Simulation summary

1. Mo2WS6 (space group Cm): PBE+D3(BJ) (remark: doubtful) electron effective mass 0.61 m_0
2. Sb2GeO5 (space group Cmc2_1): PBEsol (remark: doubtful) electron effective mass 1.13 m_0
3. Ba2ZrSnO6 (space group P4/mmm), +2.4% biaxial strain in the (001) plane: r2SCAN electron effective mass 0.31 m_0
4. lead monoselenide (PbSe) (space group Cmcm): rev-vdW-DF2 electron effective mass 0.12 m_0 [experiment: PbSe (Fm-3m): electron mass = 0.3 m_e (average weighted mass)]
5. Ge2N2O (space group Cmc21), +0.5% biaxial strain in the (001) plane: PBE electron effective mass 0.31 m_0
6. silver chromium dioxide (AgCrO2) (space group C2/m), in the NaCrO2 lattice: rSCAN (remark: doubtful) electron effective mass 0.43 m_0
7. CsSrF3 (space group Pm-3m): RPBE+D3 electron effective mass 0.47 m_0
8. PbSrZr2O6 (space group Fm-3m): LDA electron effective mass 0.36 m_0